{"formula": "HfNi3", "sg": "P63/mmc, no. 194", "case": "at the r2SCAN equilibrium geometry", "xc": "LAK", "ballistic conductance per area (across the (0001) plane) [×10¹⁵ S/m²]": 0.256, "ballistic conductance per area (across the (10-10) plane) [×10¹⁵ S/m²]": 0.137, "ballistic conductance per area (across the (11-20) plane) [×10¹⁵ S/m²]": 0.138, "ballistic conductance per area (across the (10-11) plane) [×10¹⁵ S/m²]": 0.205}
{"formula": "SiH3F* → SiH2F* + H* on Ru(0001)", "xc": "RPBE//rev-vdW-DF2", "remark": "it probably has a faster way to split; no saddle, as the path falls straight to the products; a reactant or product has no intact minimum; further bonds break past the saddle", "energy of the proposed path's top relative to the gas-phase reactant [eV]": -2.30}